Calculated properties

compound & system & functional & remark & total EI cross section (70 eV) [Å²] & total EI cross section (100 eV) [Å²] & total EI cross section (200 eV) [Å²] & total EI cross section (500 eV) [Å²] & total EI cross section (1000 eV) [Å²] \\
\hline
gaseous Bi(vinyl)3 & name: trivinylbismuth & binary-encounter-Bethe (BEB) theory on G0W0 levels//ωB97X-D3(BJ) & not checked against measurements & 21.4 & 20.3 & 15.5 & 8.82 & 5.28 \\
gaseous GaMeBr & name: bromo(methyl)gallium & binary-encounter-Bethe (BEB) theory on G0W0 levels//ωB97X-D3(BJ) & not checked against measurements & 11.0 & 10.4 & 8.15 & 4.88 & 3.03 \\
gaseous SiF3(NMe2) & name: (dimethylamino)trifluorosilane & binary-encounter-Bethe (BEB) theory on G0W0 levels//ωB97X-D3(BJ) & not checked against measurements & 12.9 & 13.3 & 11.3 & 7.08 & 4.40 \\
gaseous MoF2 & name: molybdenum difluoride & binary-encounter-Bethe (BEB) theory on G0W0 levels//ωB97X-D3(BJ) & not checked against measurements & 7.60 & 7.76 & 6.72 & 4.26 & 2.67 \\
gaseous In(OEt) & name: ethoxoindium & binary-encounter-Bethe (BEB) theory on G0W0 levels//ωB97X-D3(BJ) & not checked against measurements & 12.5 & 12.3 & 10.1 & 6.15 & 3.80 \\
gaseous RuI2 & name: ruthenium diiodide & binary-encounter-Bethe (BEB) theory on G0W0 levels//ωB97X-D3(BJ) & not checked against measurements & 16.7 & 15.5 & 11.6 & 6.54 & 3.90 \\
gaseous GaH & name: gallium monohydride & binary-encounter-Bethe (BEB) theory on G0W0 levels//ωB97X-D3(BJ) & not checked against measurements & 4.35 & 4.08 & 3.23 & 2.05 & 1.33 \\
gaseous SiH(OH)2 & name: hydridodihydroxosilicon & binary-encounter-Bethe (BEB) theory on G0W0 levels//ωB97X-D3(BJ) & not checked against measurements & 7.40 & 7.33 & 6.00 & 3.61 & 2.21 \\
gaseous GaH2(NHMe) & name: dihydrido(methylamido)gallium & binary-encounter-Bethe (BEB) theory on G0W0 levels//ωB97X-D3(BJ) & not checked against measurements & 9.65 & 9.43 & 7.68 & 4.74 & 2.98 \\
gaseous SbH2(SH) & name: dihydrido(sulfanyl)antimony & binary-encounter-Bethe (BEB) theory on G0W0 levels//ωB97X-D3(BJ) & not checked against measurements & 10.1 & 9.19 & 6.65 & 3.63 & 2.13 \\
gaseous W(CO)4(PF3) & name: tetracarbonyl(trifluorophosphine)tungsten & binary-encounter-Bethe (BEB) theory on G0W0 levels//ωB97X-D3(BJ) & not checked against measurements & 23.4 & 23.8 & 20.3 & 12.7 & 7.87 \\
gaseous PH2 & name: phosphorus dihydride & binary-encounter-Bethe (BEB) theory on G0W0 levels//ωB97X-D3(BJ) & not checked against measurements & 4.70 & 4.32 & 3.15 & 1.73 & 1.02 \\
gaseous GaMe3(NH3) & name: amminetrimethylgallium & binary-encounter-Bethe (BEB) theory on G0W0 levels//ωB97X-D3(BJ) & not checked against measurements & 17.0 & 16.5 & 13.2 & 7.93 & 4.90 \\
gaseous AlMe(NCO) & name: (isocyanato)(methyl)aluminium & binary-encounter-Bethe (BEB) theory on G0W0 levels//ωB97X-D3(BJ) & not checked against measurements & 11.0 & 10.7 & 8.54 & 5.04 & 3.06 \\
gaseous RuBr(CO)3 & name: bromotricarbonylruthenium & binary-encounter-Bethe (BEB) theory on G0W0 levels//ωB97X-D3(BJ) & not checked against measurements & 18.9 & 18.7 & 15.3 & 9.23 & 5.67 \\
gaseous GeH(SiH3) & name: hydrido(silyl)germanium & binary-encounter-Bethe (BEB) theory on G0W0 levels//ωB97X-D3(BJ) & not checked against measurements & 9.46 & 8.55 & 6.10 & 3.30 & 1.93 \\
gaseous InPhCl2 & name: dichloro(phenyl)indium & binary-encounter-Bethe (BEB) theory on G0W0 levels//ωB97X-D3(BJ) & not checked against measurements & 24.4 & 23.6 & 18.7 & 11.0 & 6.72 \\
gaseous TaHF2 & name: difluorohydridotantalum & binary-encounter-Bethe (BEB) theory on G0W0 levels//ωB97X-D3(BJ) & not checked against measurements; a ground state's spin is unsure & 7.72 & 7.75 & 6.54 & 4.08 & 2.54 \\
gaseous NiS & name: nickel monosulfide & binary-encounter-Bethe (BEB) theory on G0W0 levels//ωB97X-D3(BJ) & not checked against measurements & 7.94 & 7.95 & 6.87 & 4.50 & 2.88 \\
gaseous Ti(MeCp)Br3 & name: tribromo(methylcyclopentadienyl)titanium & binary-encounter-Bethe (BEB) theory on G0W0 levels//ωB97X-D3(BJ) & not checked against measurements & 31.0 & 29.5 & 22.7 & 13.1 & 7.84 \\
gaseous Ta(SiMe3)F4 & name: tetrafluoro(trimethylsilyl)tantalum & binary-encounter-Bethe (BEB) theory on G0W0 levels//ωB97X-D3(BJ) & not checked against measurements & 20.8 & 20.9 & 17.5 & 10.7 & 6.64 \\
gaseous IrI(CO) & name: carbonyliodoiridium & binary-encounter-Bethe (BEB) theory on G0W0 levels//ωB97X-D3(BJ) & not checked against measurements; a ground state's spin is unsure & 14.9 & 14.3 & 11.1 & 6.51 & 3.94 \\
gaseous MeC≡CMe & name: 2-butyne & binary-encounter-Bethe (BEB) theory on G0W0 levels//ωB97X-D3(BJ) & not checked against measurements & 10.4 & 10.0 & 7.85 & 4.56 & 2.76 \\
gaseous Se(OiPr)2 & name: diisopropoxoselenium & binary-encounter-Bethe (BEB) theory on Hartree-Fock orbitals with an ωB97M-V threshold & not checked against measurements & 22.0 & 21.7 & 17.4 & 10.3 & 6.28 \\
gaseous ScCl2(NHtBu) & name: (tert-butylamido)dichloroscandium & binary-encounter-Bethe (BEB) theory on G0W0 levels//ωB97X-D3(BJ) & not checked against measurements & 24.5 & 23.7 & 18.6 & 10.8 & 6.52 \\
gaseous TeH(OEt) & name: ethoxohydridotellurium & binary-encounter-Bethe (BEB) theory on G0W0 levels//ωB97X-D3(BJ) & not checked against measurements & 13.3 & 12.7 & 9.86 & 5.69 & 3.42 \\
gaseous Pd(NH2)(acac) & name: (acetylacetonato)(amido)palladium & binary-encounter-Bethe (BEB) theory on G0W0 levels//ωB97X-D3(BJ) & not checked against measurements & 25.5 & 25.2 & 20.7 & 12.5 & 7.66 \\
gaseous BMe2(NiPr2) & name: (diisopropylamino)dimethylborane & binary-encounter-Bethe (BEB) theory on Hartree-Fock orbitals with an ωB97M-V threshold & not checked against measurements & 25.4 & 24.8 & 19.7 & 11.5 & 6.98 \\
gaseous ZrCl2I & name: dichloroiodozirconium & binary-encounter-Bethe (BEB) theory on G0W0 levels//ωB97X-D3(BJ) & not checked against measurements & 16.8 & 15.7 & 11.8 & 6.67 & 3.98 \\
gaseous PMe2(SiMe3) & name: dimethyl(trimethylsilyl)phosphine & binary-encounter-Bethe (BEB) theory on G0W0 levels//ωB97X-D3(BJ) & not checked against measurements & 24.1 & 22.8 & 17.4 & 9.90 & 5.92 \\